Computed values

At the CCSD(T)//ωB97X-D3(BJ) level, the ionizing collision of an electron with a free LaI$_2$ molecule producing LaI + I⁺ + 2e (remark: not checked against measurements; includes a large, rough spin-orbit shift; a ground state's spin is unsure) shows a thermodynamic threshold energy at 0 K of 13.94 eV. According to r²SCAN+rVV10, one Cl atom on free-standing monolayer h-BN with a divacancy (remark: r2SCAN+rVV10 missed the one such barrier measured; bonds of the sheet break open; only between two bound sites, not for getting free; leaving the opening costs more) has a through-sheet diffusion barrier measured from the landing position of 0.80 eV. At the DFT (PBEsol) level, a Sb atom occupying a Si lattice site in ε-cobalt monosilicide (remark: a doubtful electronic state; not checked against measurements) shows a lowest eigenvalue of the elastic dipole tensor (positive for lattice expansion) of 13.1 eV, a P$_2$, elastic dipole tensor eigenvalue with P$_1$ ≤ P$_2$ ≤ P$_3$ (positive for expansion) of 13.1 eV and a largest principal value of the elastic dipole tensor (positive for lattice expansion) of 16.4 eV. According to r²SCAN ΔSCF on r²SCAN+rVV10 geometries, an N atom (in C4H14N3Ti; bonded to 2 H and Ti; donating an H bond to N) of the adsorbed product of the step N-Ti(NMe2)3* + NH3 → N-Ti(NH2)(NMe2)2* + HNMe2 (earlier: Ti(NMe2)4 binds at N-H and loses NMe2 as HNMe2) on β-Si$_3$N$_4$(0001) (6.0 NH$_2$/nm², 6.0 NH/nm²) (adsorbed at an areal density of 0.67/nm²) (remark: its lab check passed, but had no case like this; the product may have lower forms) has a N 1s binding energy (referenced to the vacuum level of the adsorbate-free surface, calibrated to one measured line) of 401.62 eV, a N 1s core-level shift with respect to the substrate line of 1.20 eV, a N 1s XPS shift due to initial-state effects, measured from the substrate's own peak of 0.75 eV and a N 1s final-state shift vs. the substrate line of 0.45 eV. According to r²SCAN-D4/SMD//B3LYP-D4 with no outer waters, the aqueous conversion of [Ru(HO2)2(OH)2(H2O)2] (octahedral, triplet, ligand bound by 2 O, protonated at O ×2) to [Ru(HO2)2(OH)2(H2O)2] (octahedral, singlet, ligand bound by 2 O, protonated at O ×2) (ligand, in any protonation state: peroxide) (remark: not checked against measurements) has a Gibbs energy change under standard-state conditions at 25 °C of 0.5 kJ/mol. At the optB88-vdW//rev-vdW-DF2 level, the reaction Cu(cod)* → Cu* + cod* on Al-terminated θ-CuAl2(001) (cod: 1,5-cyclooctadiene) (remark: this method puts whole depositions too far uphill; the surface itself rearranges) shows a surface reaction energy ΔE, each adsorbate in its own cell of 0.04 eV. According to ωB97M-V/SMD//B3LYP-D4 with no outer waters and a literature proton hydration energy, the aqueous equilibrium [Al(NO3)(H2O)5]²⁺ ⇌ [Al(NO3)(OH)(H2O)4]⁺ + H⁺ (ligand, in any protonation state: nitrate) (remark: this method missed its lab check; the method's mean absolute error on like measurements is 4.1 log units) has an acid dissociation constant (pKa) at 25 °C of -2.4 and a standard Gibbs free energy of reaction at 25 °C of -13.8 kJ/mol. According to r²SCAN+rVV10//rev-vdW-DF2, iPr-dad adsorbed on Ni-terminated δ-Ni2Si(100) (axes b < a < c) (iPr-dad: 1,4-diisopropyl-1,4-diazabutadiene) (remark: the same calculation in rev-vdW-DF2 missed its lab check) has a surface binding energy of the adsorbate, E$_b$ (negative if bound) of -3.12 eV and an E$_{form}$ (ref. CH$_4$(g), NH$_3$(g), H$_2$(g)) of 6.28 eV. At the HSE06-D3(BJ)//r²SCAN+rVV10 with a ωB97M-V cluster correction level, the etch step (*Ge)2(*GeH)GeH + CF2(g) → (*Ge)2GeH-CF2-*GeH (CF2 inserting into the Ge-Ge dimer bond) on H/Ge(100)-(2×1) with H-Ge-Ge-H dimers (lateral cell size: 1.28 nm²) (remark: r2SCAN+rVV10 missed its lab check on barriers) shows an activation energy from the adsorbed state of 1.11 eV, an energy of the transition state with respect to the infinitely separated reactants of 0.95 eV, a reverse activation energy of 2.89 eV and an effective activation energy E$_a$,eff (greatest rise from any state to any later state) of 1.11 eV. At the RPBE//r²SCAN+rVV10 level, the reaction C6H6 → C6H5* + H* (by C-H scission) on clean (111) facet of Cu (0.88 nm² periodic slab model) (remark: r2SCAN+rVV10 missed its lab check on barriers) shows an activation barrier from the adsorbed state of 1.78 eV and an energy of the transition state with respect to the separated reactants of 2.37 eV. At the RPBE level, Al substituting for Ni at the coincidence interface of NiAl(110) with bcc Ta(110) (one antisite atom per 0.70 nm², matched at 2:3 surface cells, rotated by 0°, Ta strained by 0.1% and 0.1%) (remark: not checked against measurements; an idealized interface, with no sites tried inside the Ta) shows a minimum segregation energy over all sites, relative to a substitutional site in bulk NiAl (negative if bound) of -0.47 eV. At the r2SCAN meta-GGA level, an O vacancy (charge +1; the missing O was bonded to 1 In, 2 Ga and 1 Zn; nearest metals Ga at 1.7 Å, Zn at 2.2 Å, In at 2.6 Å, Ga at 2.8 Å and Ga at 3.1 Å) in amorphous In-Ga-Zn oxide (In:Ga:Zn = 1:3:6) (remark: not checked against measurements; a learned potential made the glass; this form is never the stable one in HSE06) shows an overall ESR hyperfine broadening from In, Ga and H nuclei (standard deviation σ) of 91.9 mT, an RMS field spread σ$_B$ of the whole In, Ga and H EPR hyperfine pattern about its center of gravity (largest single-nucleus contribution excluded) of 7.6 mT and a fractional spin participation ratio in a supercell of approximately 150 atoms of 0.042. According to HSE06 on r²SCAN geometries, the F-43m phase of SiGe with Al-for-Si substitution at 6.25% of the Si positions (doping level 1.5×10²¹ cm⁻³) (ordered alloy supercell, periodic charge-neutral doping, pristine r2SCAN lattice constants, SOC not included) (remark: not checked against measurements) has a zone-folding-corrected Fermi velocity ratio v$_F$(doped)/v$_F$(undoped band) of 0.99, a spectral weight retained by the unfolded band at E$_F$ of 84 %, an Al character of the band at the Fermi surface of 4.4 % and a replaced-atom character of the undoped band at the Fermi surface of 2.5 %. According to r2SCAN meta-GGA, an O atom (bonded to 1 In, 2 Ga and 1 Zn; 3.81 Å from the defect) at interstitial H (charge +1; as a hydroxyl; nearest metals Ga at 2.5 Å, Ga at 2.5 Å, In at 2.6 Å, Ga at 2.7 Å and In at 3.1 Å) in amorphous 2:2:1 indium-gallium-zinc oxide (remark: such values missed their lab check; a learned potential made the glass) has a ¹⁷O quadrupole coupling constant (C_Q) of 3.56 MHz and a η (EFG) of 0.65. At the PBEsol (partly with r²SCAN force constants) + T-matrix and Boltzmann transport level, substitutional Se in cubic diamond (carbon) (q = +2, no scattering by free electrons or holes) (remark: the same calculation in r2SCAN missed its lab check on dopants that give free carriers; from a small supercell, whose images affect the defect strongly) shows a lattice contribution to the thermal conductivity at 300 K with 1 × 10¹⁷ defects per cm³ of 2290 W m-1 K-1, a lattice component of the thermal conductivity at 300 K with 1 × 10¹⁸ defects per cm³ of 2130 W m-1 K-1, a lattice thermal conductivity κ$_l$ (300 K, 1e19 defects/cm³) of 1510 W m-1 K-1 and a phonon thermal conductivity at 300 K and a defect density of 1 × 10²⁰ cm⁻³ of 580 W m-1 K-1. At the r²SCAN-D4//ωB97X-D3(BJ) level, electron-impact ion-pair formation from gas-phase CHCl$_2$I giving CCl$_2$I⁺ and H⁻ (remark: not checked against measurements) shows a thermodynamic threshold energy at 0 K of 10.77 eV. At the RPBE level, GaAs in F-43m (under a constant hydrostatic pressure of 4 GPa, in tension along [100], other stresses relaxed, stress and strain counted from the hydrostatic state) shows a tensile Cauchy stress σ at a strain of 28.8% of 18.5 GPa, a tensile Cauchy stress σ at a strain of 30% of 18.4 GPa, a tensile Cauchy stress σ at a strain of 31.2% of 18.0 GPa and a tensile Cauchy stress σ at a strain of 32.5% of 17.3 GPa. According to ωB97M-V//ωB97X-D3(BJ), the gas-phase dissociative ionization e⁻ + TiCl3(SMe) → TiCl3⁺ + SMe + 2 e⁻ (remark: not checked against measurements) has a thermodynamic threshold energy at 0 K of 11.60 eV. At the optB86b-vdW level, a 5-layer stack of BN in Ab Ca Bc Cb Bc stacking (sites lettered from the bottom, anions in capitals) (remark: not checked against measurements) shows a lattice constant (fixed at the monolayer value) of 2.510 Å, an interlayer binding energy per interface of 25.46 meV Å⁻², a Δφ (electrostatic potential in vacuum, above minus below) of -289.0 mV and an out-of-plane 2D polarisation (positive upwards) of -2.559 pC/m. According to transition-state theory on HSE06-D3(BJ)//r²SCAN+rVV10, the reaction H2(g) + Cl* → H* + HCl(g) (exchange with a surface group; the two bonds swap partners) at a surface Si atom on chlorine-passivated silicon (001) 2×1 surface with one buried C atom just under the reaction site (2.36 nm² simulation cell) (remark: not checked against measurements) has a log10 of the reaction rate per free site in s⁻¹ from the gas at 1 Torr and 400 °C of -10.2, a log10 of the reaction rate per free site in s⁻¹ from the gas at 1 Torr and 600 °C of -6.9, a log10 of the reaction rate per free site in s⁻¹ from the gas at 1 Torr and 800 °C of -4.9 and a log10 of the reaction rate per free site in s⁻¹ from the gas at 1 Torr and 1000 °C of -3.4. According to rev-vdW-DF2 with HSE06 band edges, a La atom occupying a Ga lattice site in wurtzite gallium mononitride in P6$_3$mc (chemical potentials referenced to the elemental phases) (remark: not converged with the cell's size; not checked against measurements) has a defect formation enthalpy with the Fermi energy at midgap of 0.63 eV and a favored charge state for the Fermi level at the gap center of 0.00 e. At the binary-encounter-Bethe (BEB) theory on Hartree-Fock orbitals with an ωB97M-V threshold level, gaseous InO(OH) (name: hydroxooxoindium) (remark: not checked against measurements) shows a k$_{ion}$ (Maxwellian electrons, k$_{BT}$ = 2 eV) of 2.8e-16 m³/s, a k$_{ion}$ (Maxwellian electrons, k$_{BT}$ = 3 eV) of 2e-15 m³/s, a k$_{ion}$ (Maxwellian electrons, k$_{BT}$ = 5 eV) of 1.1e-14 m³/s and a k$_{ion}$ (Maxwellian electrons, k$_{BT}$ = 10 eV) of 5.3e-14 m³/s. According to r²SCAN+rVV10, single Ti adatom on a free-standing pristine hexagonal SiO$_2$ bilayer (adatom at its binding site) (remark: this method missed its lab check) has a d$_⊥$ from the sheet mid-plane of 4.61 Å. According to r²SCAN on r²SCAN+rVV10 geometries, a free-standing rutile (P42/mnm) TiO$_2$(100) slab with 6 cation layers (2×2 lateral supercell (A = 54 Å²), top and bottom surfaces each carrying 5 H$_2$O) (remark: not checked against measurements; some molecules are loosely bound and turn easily; sensitive to the arrangement of H) has a magnitude of the vacuum-level step across the film of 0.01 eV. According to r²SCAN+rVV10, an m-HfO$_2$ ($\bar{1}$11) slab in vacuum (P21/c, 6 cation layers) (clean surfaces, 1 Ba substituting for Hf and 1 O vacancy per 44 Å² cell, dopants in the central layers) (remark: not checked against measurements; the k-mesh can miss a band edge) has an IE (higher-E$_{vac}$ face) of 6.87 eV, an IE (lower-E$_{vac}$ face) of 6.50 eV, an electron affinity E$_{ea}$ of the termination with the higher vacuum energy of 3.03 eV, a χ (surface with lower E$_{vac}$) of 2.66 eV and a calculated energy band gap (counting any surface states) of 3.84 eV. At the HSE06 on r²SCAN geometries level, an O atom (bonded to 3 Ga at 1.82 to 2.03 Å) in amorphous In-Ga oxide (In:Ga = 1:2) (defect-free, quenched sample 1) (remark: such values missed their lab check; a learned potential made the glass) shows a ¹⁷O quadrupole coupling constant (C_Q) of 5.35 MHz. According to r2SCAN meta-GGA, the basal Shockley partial with an angle of 30° between its Burgers vector and line direction in zinc monoxide in P6$_3$mc (Burgers vector 1/3⟨1-100⟩, line along ⟨11-20⟩, glide plane (0001), core structure: glide set, unreconstructed, dipole array with cores 15 Å apart) (remark: not checked against measurements) has a d$_{min}$(Zn-O) at the Zn core of 1.87 Å and a maximum Zn–O bond length at the Zn core of 2.04 Å. At the DFT (PBEsol) level, an ordered alloy with Ti substituting for 1 of 16 Si atoms in elemental silicon in Fd$\bar{3}$m (Si$_{15}$Ti (F$\bar{4}$3m), uncharged cell, pure shear stress on (111) along [11$\bar{2}$], other stresses zero) shows a shear component of the Cauchy stress at an imposed shear strain of 1.4% of 0.48 GPa, a shear component of the Cauchy stress at an imposed shear strain of 3.5% of 1.18 GPa, a shear component of the Cauchy stress at an imposed shear strain of 7% of 2.25 GPa and a shear component of the Cauchy stress at an imposed shear strain of 10.5% of 3.16 GPa. According to r²SCAN+rVV10, the reaction PhCOOH → C7H5O2* + H* (by O-H scission; PhCOOH = benzoic acid) on OH-terminated amorphous Al$_2$O$_3$ (7.2 OH nm⁻²) (1.11 nm² periodic slab model) (remark: this method missed its lab check on barriers; one patch of a glass that a learned potential made; other bonds change too; the slab has a lower form) has an energy of the transition state with respect to the separated reactants of -1.38 eV. At the HSE06 hybrid DFT level, interstitial H in amorphous In-Ga-Zn oxide (In:Ga:Zn = 1:4:1) (Fermi level at the conduction band minimum, against ½H2) (remark: a learned potential made the glass; the activation energy is too high, to judge by measurements) shows a σ(E$_f$,min + E$_m$,LR) over samples, q = +1 of 0.13 eV. According to rev-vdW-DF2, MoOBr4 in P-1 (remark: not checked against measurements; has imaginary modes) has a Gibbs free energy of formation at 200 °C in the harmonic approximation, from solid Mo, O$_2$ gas at 1 bar and Br$_2$ gas at 1 bar of -0.693 eV/atom, a Gibbs free energy of formation at 300 °C in the harmonic approximation, from solid Mo, O$_2$ gas at 1 bar and Br$_2$ gas at 1 bar of -0.630 eV/atom and a Gibbs free energy of formation at 400 °C in the harmonic approximation, from solid Mo, O$_2$ gas at 1 bar and Br$_2$ gas at 1 bar of -0.568 eV/atom. At the transition-state theory on RPBE//r²SCAN+rVV10 level, the etch step *Ni + *F → NiF(g) (the Ni is an adatom, and takes F from the terrace) on NiAl(110) bearing 1.1 F per nm² on the terrace (in-plane supercell area: 0.92 nm2) (remark: not checked against measurements; another form of the site takes a further ligand with no barrier; the products lie above the transition state) shows a log10 of the rate constant for crossing the barrier (in s⁻¹) at 25 °C of 10.1, a log10 of the rate constant for crossing the barrier (in s⁻¹) at 250 °C of 11.1 and a log10 of the rate constant for crossing the barrier (in s⁻¹) at 600 °C of 11.6.